Task: estimate the r2SCAN meta-GGA result for BaPdSn2Ge (I4mm).
Answer: CIELAB lightness L* 80, a* value -3, CIELAB yellow-blue coordinate b* 0.00 and colour coordinate C* (CIELAB) 3

Task: estimate the r2SCAN meta-GGA result for As1 Au2 Bi1 (R-3m).
Answer: CIELAB lightness L* 90, a* value 1, CIELAB yellow-blue coordinate b* -1 and colour coordinate C* (CIELAB) 2

Q: What does r2SCAN meta-GGA give for Mo4 Ta3 Ti1 (P4/mmm)?
A: The CIELAB lightness L* is 76, the a* value is 2, the CIELAB yellow-blue coordinate b* is 1 and the colour coordinate C* (CIELAB) is 2.

Q: What does r2SCAN meta-GGA give for Al4 Au4 Mg3 (Immm)?
A: The CIELAB lightness L* is 87, the a* value is 0.00, the CIELAB yellow-blue coordinate b* is 5 and the colour coordinate C* (CIELAB) is 5.

Task: estimate the r2SCAN meta-GGA result for Pd1 Pt3 Sb4 Sr2 (P-4m2).
Answer: CIELAB lightness L* 72, a* value 5, CIELAB yellow-blue coordinate b* 11 and colour coordinate C* (CIELAB) 12

Task: estimate the r2SCAN meta-GGA result for Ca2 S3 Y1 (Immm).
Answer: CIELAB lightness L* 24, a* value 14, CIELAB yellow-blue coordinate b* -19 and colour coordinate C* (CIELAB) 23

Task: estimate the r2SCAN meta-GGA result for Au4 Ba1 Mg6 (P-6m2).
Answer: CIELAB lightness L* 89, a* value -4, CIELAB yellow-blue coordinate b* 4 and colour coordinate C* (CIELAB) 6

Task: estimate the r2SCAN meta-GGA result for Al1 Ba2 Ge1 Pt6 (C2/m).
Answer: CIELAB lightness L* 77, a* value 0.00, CIELAB yellow-blue coordinate b* -2 and colour coordinate C* (CIELAB) 2

Q: What does r2SCAN meta-GGA give for Al1 Mn1 Ni1 Rh1 (F-43m)?
A: The CIELAB lightness L* is 75, the a* value is 2, the CIELAB yellow-blue coordinate b* is 8 and the colour coordinate C* (CIELAB) is 9.

Task: estimate the r2SCAN+rVV10 result for Ca3 Pd2 Sb4 (C2/m).
Answer: CIELAB lightness L* 73, a* value 5, CIELAB yellow-blue coordinate b* 1 and colour coordinate C* (CIELAB) 5

Q: What does r2SCAN meta-GGA give for C2 Nd1 Ni1 (Amm2)?
A: The CIELAB lightness L* is 67, the a* value is 2, the CIELAB yellow-blue coordinate b* is 1 and the colour coordinate C* (CIELAB) is 3.

Task: estimate the r2SCAN meta-GGA result for S1 Sc3 Te1 (P2₁/m).
Answer: CIELAB lightness L* 72, a* value 0.00, CIELAB yellow-blue coordinate b* 9 and colour coordinate C* (CIELAB) 9